[revPBE+D3(BJ)] Ga5P4As (R3m), -1.6% uniaxial strain along [1-100]: computed band gap = 1.21 eV; vs measured: unstrained GaP0.8As0.2 (alloy, F-43m): band gap 2.06 eV (polycrystal, indirect, photovoltaic and luminescence)
[PW91] WO3 (P4/nmm), +2.25% uniaxial strain along [001]: energy relative to the unstrained cell = 1.937 meV/atom, uniaxial stress, positive in tension = 1.948 GPa
[DFT (r2SCAN)] B3AlN2P2 (P3m1, trigonal): computed smallest direct gap = 0.997 eV
[DFT (r2SCAN)] NbTaTi2Si4 (Pmmm, orthorhombic): energy of formation = -0.43 eV/atom